When B1 SrS is calculated with r2SCAN+D3(BJ), the electron band mass is 0.41 mₑ.
When ordered Mg$_{0.5}$Zn$_{0.5}$SiO$_{3}$ (space group C2/c, monoclinic) is calculated with PBE+D3(BJ), the electron band mass is 0.45 mₑ.
We ran PBE+D3 on Ag$_{3}$Br$_{2}$I (space group I4/mmm, tetragonal) (remark: doubtful) and found that its electron band mass is 0.34 mₑ.
We ran AM05 on K$_{2}$NaNb$_{3}$O$_{9}$ (space group P3m1, trigonal) and found that its electron band mass is 0.83 mₑ.
When ordered Mg$_{0.75}$Zn$_{0.25}$Ge$_{0.5}$Si$_{0.5}$N$_{2}$ (space group P1, triclinic) is calculated with DFT (PBEsol), the electron band mass is 0.29 mₑ.
When Ag2Al2SeS3 (space group C2) is calculated with DFT (PBEsol), the electron band mass is 0.18 mₑ.
When CdPdO2 (space group Pmna) is calculated with DFT (PBE), the electron band mass is 0.56 mₑ.
When a 2D sheet of BiSb$_{3}$Se$_{2}$Te$_{4}$ (space group Cm, monoclinic) (1 layer thick) is calculated with PBE+D3(BJ), the electron band mass is 0.10 mₑ.
We ran DFT (PBEsol) on ordered K$_{5}$AuAs$_{1.5}$P$_{0.5}$ (space group P3m1, trigonal) and found that its electron band mass is 0.24 mₑ.
When ordered Hf$_{0.5}$Zr$_{0.25}$Ti$_{0.25}$NBr (space group Fmm2, orthorhombic) is calculated with SCAN (remark: doubtful), the electron band mass is 0.55 mₑ.
We ran r2SCAN+D3(BJ) on a 2D sheet of HfSSe (space group Cm, monoclinic) (2-layer-thick film) (remark: doubtful) and found that its electron band mass is 0.42 mₑ.
When Al4AsPSb2 (space group Pm) is calculated with PW91, the electron band mass is 0.34 mₑ.
We ran r2SCAN+rVV10 on ScGaAl$_{2}$O$_{6}$ (space group R3, rhombohedral) and found that its electron band mass is 0.51 mₑ.
We ran WC on Mg8Si3Ge (space group Pm-3m) (remark: doubtful: the gap is so narrow that the bands may be inverted) and found that its electron band mass is 0.21 mₑ.
We ran DFT-LDA on a 2D sheet of GaSe (space group C2/m, monoclinic) (2-layer-thick film) and found that its electron band mass is 0.28 mₑ.
When a 2D sheet of BiSbS$_{3}$ (space group Cm, monoclinic) (1 layer thick) is calculated with r2SCAN+D3(BJ), the electron band mass is 0.29 mₑ.